Simulation summary

## Sn₈S₂Se₃Te₃ (space group Pmm2), (010) plane strained biaxially by +2%, remaining dimensions unchanged
HSE06 results
calculated lowest direct bandgap: 0.466 eV

## Al₂TaNbO₈ (space group Immm)
r2SCAN+rVV10 results
calculated lowest direct bandgap: 1.997 eV

## KScZr₂O₆ (space group Amm2)
LDA results
remark: doubtful: it includes the strain energy of another functional's geometry
ΔE_f: -3.4 eV/atom

## barium metastannate (space group Pm3̄m), in the SrSnO₃ lattice
PBE results
calculated electronic band gap: 0.8 eV
observed: unstrained BaSnO3 (perovskite, Pm-3m): band gap = 3.1 eV

## Ta₄Nb₄SiCN₄ (space group C222), -4.5% (001) biaxial strain
PBEsol results
V/N: 12 Å³/atom

## PtAg (space group P-6m2), +1.5% uniaxial strain along [0001]
PET-OMat-S (machine-learned potential) results
V/N: 17 Å³/atom

## PbAl₂HfO₆ (space group R32)
MACE-MPA-0 (machine-learned potential) results
ΔE_f: -2.7 eV/atom

## BAs (space group P63/mmc), +3% uniaxial strain along [11-20]
vdW-DF results
total energy per atom referenced to zero strain: 14.29 meV/atom
uniaxial stress σ (positive in tension): 7.184 GPa

## ordered Sc₀.₈Ga₀.₂N (space group C2/m), +2% (100) biaxial strain
PBE results
orientationally averaged effective hole mass (harmonic average): 0.435 m_e
total energy per atom referenced to zero strain: 10.87 meV/atom
mean in-plane stress σ_∥ (positive = tensile): 7.644 GPa

## BaSrTi2O6 (space group P4/mmm), P4/mmm order with 67% unlike pairs
SevenNet-l3i5+D3(BJ) (machine-learned potential) results
V/N: 12 Å³/atom

## ordered Hg₀.₂₅Zn₀.₇₅Se (space group P3m1)
PET-OMAD-S (machine-learned potential) results
V/N: 24 Å³/atom

## ordered Mg₀.₅Zn₀.₅Se (space group P3m1)
SevenNet-l3i5 (machine-learned potential) results
ΔE_f: -1.0 eV/atom

## elemental iodine (space group Fmmm), at 2 GPa
vdW-DF-C09 results
average DOS within approximately ±0.4 eV of the Fermi level: 0.640 states/eV per atom

## CoPdSi₄ (space group P4/mmm)
PBEsol results
remark: without LO-TO splitting
highest phonon wavenumber at q = 0 (without LO–TO splitting): 396 cm^-1

## ordered MoS₁.₅Se₀.₅ (space group C2/m)
PBE+D3(BJ) results
lattice parameter a: 25.15 angstrom
unit-cell parameter b: 3.180 angstrom
length of lattice vector c: 5.503 angstrom
density ρ: 5.667 g/cm3
average nearest-neighbour interatomic distance: 2.419 angstrom
angle between the a and c axes of the conventional cell: 102.2 degrees

## SnPbSi2O8 (space group Imm2), at 5 GPa
PBE0@PBE results
calculated electronic band gap: 3.9 eV

## InB₂N₃ (space group Cm), under +4.5% shear between [100] and [010]
r2SCAN results
calculated lowest direct bandgap: 2.879 eV

## stannic selenide, atomically thin sheet, ε_biax = +1.2% in plane
LDA results
ionisation energy: 6.2 eV

## Mg3Cd4SeTe6 (space group Cm)
PET-OMat-S (machine-learned potential) results
V/N: 35 Å³/atom

## zinc-blende Si₀.₅Ge₀.₅
SevenNet-0 (machine-learned potential) results
arithmetic mean of the Voigt and Reuss shear moduli: 31.46 GPa
aggregate Young's modulus Y (VRH): 83.07 GPa
C11: 114.2 GPa
C12: 58.28 GPa
C44: 34.03 GPa

## vanadia, atomically thin sheet
PBE results
lattice parameter a: 3.586 angstrom
unit-cell parameter b: 11.29 angstrom
average nearest-neighbour interatomic distance: 1.700 angstrom
vertical height h between the lowest and highest atoms: 4.479 angstrom
shortest O–neighbor distance in the first coordination shell: 1.578 angstrom
longest O bond length in the first coordination shell: 2.019 angstrom

## spinel CdIn2O4 (space group Fd-3m), +1.6% biaxial strain in the (001) plane
PET-MAD-S 1.6 (machine-learned potential) results
total energy per atom referenced to zero strain: 2.731 meV/atom
mean in-plane stress σ_∥ (positive = tensile): 1.946 GPa

## AuCuV₂S₄ (space group P6̄m2)
AM05 results
average DOS within approximately ±0.2 eV of the Fermi level: 0.480 states/eV per atom

## zinc-blende Si₀.₅Sn₀.₅
PET-MAD-S 1.6 (machine-learned potential) results
remark: without LO-TO splitting
highest phonon wavenumber at q = 0 (without LO–TO splitting): 337 cm^-1